We ran rev-vdW-DF2 on r²SCAN+rVV10 geometries on the reaction Si-O + H2 → Si-H + H-O of one molecule with one Si-O bond in compacted amorphous SiO$_{2}$ (for one 1.65 Å Si–O bond chosen for its low-energy transition state, attacked Si coordinated by 4 O, leaving O by 2 Si, Si–O–Si angle 124°) (remark: the same calculation in r2SCAN+rVV10 missed its lab check on reaction energies; the glass is a bond-switching model) and found that its E(product) − E(empty glass) − E(free molecule) is 0.30 eV.
When Hf-site Zr (ZrHf) in m-HfO$_{2}$ is calculated with HSE06 (remark: a further charge may be stable), the maximum stable charge state is 0.00 e and the lowest stable charge state is -1 e.